First-principles data

At the PBEsol on HSE06 geometries level, the La–Nb complex (La(Zr)–Nb(Zr)) in baddeleyite (ZrO2) (charge +1, spin 1/2, about C1 symmetry, nucleus: Zr with 7 O at 2.03 to 2.26 Å, 2.26 Å from the atom with the most spin) (remark: a lower, rearranged state exists; the isotropic part is numerically unsure by about 3 MHz; the isotropic part lacks core polarization) shows a ⁹¹Zr isotropic hyperfine coupling constant of 4.44 MHz.
At the r2SCAN on HSE06 geometries level, Pt on Hf's site in HfZrO4 (space group Pc) (polar orthorhombic phase, Hf and Zr in alternate (001) planes, charge +1, spin 1/2, about C1 symmetry, nucleus: Zr with 7 O at 2.01 to 2.38 Å, 2.38 Å from the atom with the most spin) (remark: hardly checked against measurements for such a metal; the isotropic part is numerically unsure by about 3 MHz; the isotropic part lacks core polarization; in a test radical the isotropic part was over 25% off the all-electron value) shows a ⁹¹Zr isotropic hyperfine coupling constant of 4.42 MHz.